r2SCAN+rVV10 run on (101)-oriented alpha-cristobalite SiO2 with 4.9 Q3 Si-OH surface sites per nm², band of the O-H stretch of weakly hydrogen-bonded OH bonded to Si (one mode per cell) at the reacting site before the step O-SiMe3* + SiH(NMe2)3 → O-SiH(NMe2)2* + SiMe3(NMe2) (earlier: SiMe3(NMe2) binds at O-H and loses NMe2 as HNMe2), 1.6 nm² supercell (remark: not checked against measurements) finished: surface-normal component of the infrared intensity per cell = 17 km/mol